{"formula": "(101) surface of α-cristobalite SiO2 with a single-silanol density of 4.9 nm⁻²", "case": "Hf atom (in C9H17HfN2O3; bonded to 2 N and 5 C, and to O of the surface) of the adsorbed product of the step O-Hf(C5H5)(NMe2)2* + O3 → O-Hf(C5H5)(NMe2)(NMeCH2-OOOH)* (earlier: HfCp(NMe2)3 binds at O-H and loses NMe2 as HNMe2), coverage 0.61 × 10¹⁴ cm⁻²", "xc": "PBEsol ΔSCF on r²SCAN+rVV10 geometries", "remark": "its lab check passed, but had no case like this; its calibration, in a metal, may not carry over; the product may have lower forms; less sure for a transition metal in a compound", "Hf 4f7/2 BE (vs. E_vac of the adsorbate-free surface, one-point calibration to experiment) [eV]": 21.32}
{"formula": "pristine Mo(110)", "case": "reaction C6H9* + H2 → hexyne + H* at a full inhibitor layer of 3-hexyne (bound by hexyne → C6H9* + ½ H2; 3.3 per nm²), A = 1.54 nm², P = 10 Pa", "xc": "transition-state theory on optB88-vdW//r²SCAN+rVV10", "remark": "r2SCAN+rVV10 missed its lab check on layers' densities and losses; a lower path may exist; the reference surface relaxed to a lower form; the saddle covers only part of the step; the saddle may be that of another motion; the top comes before the co-reactant splits", "Arrhenius activation energy for reaction from the adsorbed state (250 °C) [eV]": 0.53, "log10 of the rate constant from the adsorbed state in s⁻¹ at 250 °C": 8.4, "decadic logarithm of the reverse reaction rate constant, k in s⁻¹, at 250 °C": 1.1, "log10 of the probability of reaction per gas-surface collision at 250 °C": -12.6}